Calculated properties

When monoclinic GaIn₃P₂Sb₂ in C2 ((100) biaxial strain, ε = +2%) is calculated with DFT-r2SCAN, the lowest zone-center optical phonon frequency (negative if imaginary) is 55.96 1/cm.
When BaAu2Bi2 in P21/m is calculated with PET-OMat-S (machine-learned potential), the lowest zone-center optical phonon frequency (negative if imaginary) is 26.10 1/cm.
When tetragonal GaZn₂SrGe in I4mm is calculated with DFT-PBEsol, the lowest zone-center optical phonon frequency (negative if imaginary) is 63.41 1/cm, the 300 K lattice-scattering resistivity in the basal plane is 14.49 uOhm cm, the phonon-limited electrical resistivity ρc at 300 K is 28.56 uOhm cm, the total EPC strength λ is 0.394 and the electron mean free path at 300 K is 11.57 nm.
When monoclinic CaSrI₄ in P2/m ((100) biaxial strain, ε = -2%) is calculated with rev-vdW-DF2, the lowest zone-center optical phonon frequency (negative if imaginary) is 38.05 1/cm.